DFT results

According to GGA-PBE, a neutral V interstitial in VNiSi in F-43m (24-atom cell) has a largest shift of a host atom of 0.091 Å.
At the GGA-PBEsol level, neutral H in an interstitial position in B1 RbBr (32-atom host supercell) shows a largest shift of a host atom of 0.004 Å.
According to r²SCAN, neutral Cu in an interstitial position in ordered Mg0.25Cd0.5Zn0.25S in Pm (32-atom host supercell) has a largest shift of a host atom of 0.200 Å.
At the r²SCAN level, neutral B in an interstitial position in half-Heusler YPtBi (24-atom host supercell) shows a largest shift of a host atom of 0.074 Å.
At the GGA-PBEsol level, a neutral Ar interstitial in FeAs2 in Pnnm (24-atom cell) shows a largest shift of a host atom of 1.503 Å.
According to GGA-PBEsol, a neutral O vacancy defect (next to 1 W) in tetragonal WO3 in P4/nmm (32-atom host supercell) has a largest shift of a host atom of 0.367 Å.
According to r²SCAN, neutral N in an interstitial position in ordered TaWGe0.5Si3.5 in Cm (36-atom host supercell) has a largest shift of a host atom of 0.163 Å.
According to GGA-PBEsol, a neutral Si interstitial in MgAg2SiS4 in I-4 (32-atom cell) has a largest shift of a host atom of 1.560 Å.